Calculated properties

C4 Mo1 V3 [I4/mmm]
functional: r²SCAN
formation energy per atom: -0.42 eV/atom

Ba2 Bi1 La1 O6 [R-3]
functional: TM
formation energy per atom: -2.53 eV/atom

Hf1 Se1 Te1 [I2₁2₁2₁]
functional: RPA@r2SCAN
formation energy per atom: -0.80 eV/atom

La6C2BiSb [Fm-3m]
functional: mBEEF
formation energy per atom: -0.65 eV/atom

CsNa2As [R-3m]
functional: PET-OMat-S (machine-learned potential)
formation energy per atom: -0.35 eV/atom

MnP-type PdGe [Pnma]
functional: AM05
remark: doubtful: it includes the strain energy of another functional's geometry
formation energy per atom: -0.50 eV/atom

Al1 Bi2 O6 Ru1 [R-3]
functional: rSCAN
remark: doubtful: it includes the strain energy of another functional's geometry
formation energy per atom: -1.71 eV/atom

Ce2 Cu1 Ru1 Si2 [P-4m2]
functional: LDA
remark: doubtful: it includes the strain energy of another functional's geometry
formation energy per atom: -0.49 eV/atom

Au1 In8 Sc2 [P4/mmm]
functional: PBEsol
formation energy per atom: -0.29 eV/atom

Fe8 Ga1 N4 [I4/m]
functional: MACE-MPA-0 (machine-learned potential)
formation energy per atom: -0.03 eV/atom

Bi2 Mn1 O6 [P-31m]
functional: N12
remark: not the ground state
formation energy per atom: -0.96 eV/atom

Hf1 Ni1 Si3 [P2/m]
functional: LDA
remark: doubtful: it includes the strain energy of another functional's geometry
formation energy per atom: -0.62 eV/atom